Sr6Se5 (strontium selenide) in C2/m, #12
functional: r2SCAN+rVV10
elastic constant (C11): 72.2 GPa
elastic constant (C12): 19.9 GPa
elastic constant (C13): 24.9 GPa
elastic constant (C22): 72.1 GPa
elastic constant (C23): 25.0 GPa
elastic constant (C33): 66.9 GPa

Gd2N7P3 in P-421m, #113
functional: HSE
calculated band gap: 4.4 eV